First-principles data

## Hf₂Ti₃C₄ (010) surface (space group C2/m), slab: large
BEEF-vdW, on RPBE's structures results
adsorption energy ΔE_Cl calculated with the BEEF-vdW functional: -2.47 eV

## Na₂Ag₄In₃ (101̄0) surface (space group P3̄m1), slab: large
BEEF-vdW, on RPBE's structures results
remark: relaxed again into space group C2/m, with a volume 11% larger than its try's
adsorption energy ΔE_Cl calculated with the BEEF-vdW functional: -1.72 eV